Calculated properties

Cr2(PO4)Br in P21/c by r2SCAN+U => 44 component of the elastic stiffness tensor in Voigt notation 28.1 GPa, 55 component of the elastic stiffness tensor in Voigt notation 18.1 GPa, 66 component of the elastic stiffness tensor in Voigt notation 36.2 GPa, 15 component of the elastic stiffness tensor in Voigt notation -18.3 GPa, 25 component of the elastic stiffness tensor in Voigt notation -7.5 GPa, 35 component of the elastic stiffness tensor in Voigt notation -4.2 GPa
tetragonal Pd6In2B in P4/mmm, No. 123 by r2SCAN => 11 component of the elastic stiffness tensor in Voigt notation 246 GPa, 12 component of the elastic stiffness tensor in Voigt notation 97.3 GPa, 13 component of the elastic stiffness tensor in Voigt notation 134 GPa, 33 component of the elastic stiffness tensor in Voigt notation 196 GPa, 44 component of the elastic stiffness tensor in Voigt notation 50.1 GPa, 66 component of the elastic stiffness tensor in Voigt notation 16.0 GPa
La3Mo2O10 in P1 by r2SCAN+U => 11 component of the elastic stiffness tensor in Voigt notation 189 GPa, 12 component of the elastic stiffness tensor in Voigt notation 78.2 GPa, 13 component of the elastic stiffness tensor in Voigt notation 67.1 GPa, 22 component of the elastic stiffness tensor in Voigt notation 177 GPa, 23 component of the elastic stiffness tensor in Voigt notation 50.8 GPa, 33 component of the elastic stiffness tensor in Voigt notation 146 GPa
tetragonal ScHfAs2 in I4_1/amd, No. 141 by r2SCAN => 11 component of the elastic stiffness tensor in Voigt notation 272 GPa, 12 component of the elastic stiffness tensor in Voigt notation 35.7 GPa, 13 component of the elastic stiffness tensor in Voigt notation 35.8 GPa, 33 component of the elastic stiffness tensor in Voigt notation 258 GPa, 44 component of the elastic stiffness tensor in Voigt notation 49.9 GPa, 66 component of the elastic stiffness tensor in Voigt notation 52.6 GPa
monoclinic La4Ti5Si4O22 in C2/m, No. 12 by r2SCAN+U => 46 component of the elastic stiffness tensor in Voigt notation -3.0 GPa
CrB-type vanadium monoboride by r2SCAN => 11 component of the elastic stiffness tensor in Voigt notation 535 GPa, 12 component of the elastic stiffness tensor in Voigt notation 130 GPa, 13 component of the elastic stiffness tensor in Voigt notation 157 GPa, 22 component of the elastic stiffness tensor in Voigt notation 680 GPa, 23 component of the elastic stiffness tensor in Voigt notation 76.1 GPa, 33 component of the elastic stiffness tensor in Voigt notation 653 GPa
hexagonal Zr3Ti3CoSe2 in P-62m, No. 189 by r2SCAN => 11 component of the elastic stiffness tensor in Voigt notation 229 GPa, 12 component of the elastic stiffness tensor in Voigt notation 90.2 GPa, 13 component of the elastic stiffness tensor in Voigt notation 95.4 GPa, 33 component of the elastic stiffness tensor in Voigt notation 237 GPa, 44 component of the elastic stiffness tensor in Voigt notation 98.0 GPa
monoclinic Y6Pt2C in P2_1/c, No. 14 by r2SCAN => 11 component of the elastic stiffness tensor in Voigt notation 116 GPa, 12 component of the elastic stiffness tensor in Voigt notation 48.7 GPa, 13 component of the elastic stiffness tensor in Voigt notation 50.6 GPa, 22 component of the elastic stiffness tensor in Voigt notation 102 GPa, 23 component of the elastic stiffness tensor in Voigt notation 60.0 GPa, 33 component of the elastic stiffness tensor in Voigt notation 73.7 GPa